First-principles data

Within r2SCAN meta-GGA, a regular Si-Si bond with added 2 H near the interface of nitrided SiO2 on Si(001) (1.2 Å on the silicon side of interface no. 1) (remark: one site in one model; a metastable level in HSE06; the same calculation in HSE06 missed its lab check) is found to have a thermodynamic charge-state transition energy (+2/+1) from the top of the silicon valence band of 0.34 eV.
Within HISS, N vacancy close to the Si(001)/Si2N2O interface (0.4 Å into the Si from interface 2, at a site bonded to 3 Si) (remark: one site in one model; one charge is only metastable; the same calculation in HSE06 missed its lab check) is found to have a thermodynamic charge-state transition energy (+1/0) from the top of the silicon valence band of 1.65 eV and a thermodynamic charge-state transition energy (+1/-1) from the top of the silicon valence band of 1.50 eV.
near-interface V_O in a Hf0.5Zr0.5O2/SiO2/Si(001) heterostructure (4.7 Å into the amorphous Hf0.5Zr0.5O2 from interface 3, the second interface of SiO2 with Hf0.5Zr0.5O2, at a site bonded to 2 Hf + 1 Zr) was studied in TASK (remark: one site in one model; a metastable level in HSE06; the glass itself may hold the carrier; includes a wider rearrangement of the stack; not converged with the cell's size; the same calculation in HSE06 missed its lab check), where its thermodynamic charge-state transition energy (+1/0) from the top of the silicon valence band equals 0.23 eV.
interstitial O near the interfaces of the HfO2/SiO2 stack on Si(001) (in amorphous SiO2, 1.1 Å from interface 1 (SiO2 on the top Si(001) surface), bonded to 2 Si for q = 0 and 2 Si for q = -2) was studied in r2SCAN meta-GGA (remark: one site in one model; one charge is only metastable; the defect moves or rebonds away from this site; not converged with the cell's size; its depth differs with its charge; the same calculation in HSE06 missed its lab check), where its thermodynamic charge-state transition energy (0/-1) from the top of the silicon valence band equals 5.05 eV and its thermodynamic charge-state transition energy (-1/-2) from the top of the silicon valence band equals -3.66 eV.
Within TASK, Si dangling bond back-bonded to two N and one O near the Si4O5N2/Si(001) interface (4.1 Å into the a-Si4O5N2 from interface 1) (remark: one site in one model; one charge is only metastable; the same calculation in HSE06 missed its lab check) is found to have a thermodynamic charge-state transition energy (+1/0) from the top of the silicon valence band of -0.55 eV and a thermodynamic charge-state transition energy (0/-1) from the top of the silicon valence band of 1.19 eV.
a Si dangling bond (backed by two Si and one O) near the interface of Al2O3 on Si(001) (0.6 Å into the Si from interface 2, the lower (001) face of Si against Al2O3) was studied in HSE06 hybrid DFT (remark: one site in one model; this method failed its lab check), where its thermodynamic charge-state transition energy (+1/0) from the top of the silicon valence band equals 0.31 eV, its distance of the (+1/0) trap level below E_C of Si equals 0.82 eV, its E_t − E_v (+1/0), a-Al2O3 equals 3.73 eV, its E_C − E_t (+1/0, a-Al2O3) equals 1.71 eV, its thermodynamic charge-state transition energy (0/-1) from the top of the silicon valence band equals 0.51 eV and its distance of the (0/-1) trap level below E_C of Si equals 0.62 eV.
Within HISS, interstitial H near the Si3N4/Si(001) interface (0.2 Å into Si from interface 2, 1 N bond(s) at q = +1, 1 Si bond(s) at q = -1) (remark: one site in one model; a metastable level in HSE06; includes a wider rearrangement of the stack; the same calculation in HSE06 missed its lab check) is found to have a thermodynamic charge-state transition energy (0/-1) from the top of the silicon valence band of 0.18 eV.
Within HISS, a Si dangling bond (backed by two Si and one O) with P in place of the Si near the interface of HfO2 on Si(001) (0.5 Å into the silicon from its upper (001) interface with HfO2 (interface 1)) (remark: one site in one model; the same calculation in HSE06 missed its lab check) is found to have a thermodynamic charge-state transition energy (0/-2) from the top of the silicon valence band of 1.28 eV.